At the r2SCAN level, the (100) facet of Pt2BaAs2 (I4/mmm) (8.9 Å film) shows a calculated band gap of 0.0 eV. At the PBEsol level, the (11-20) facet of ordered InP0.75As0.25 (P3m1) (6.3 Å film) shows a calculated band gap of 1.2 eV.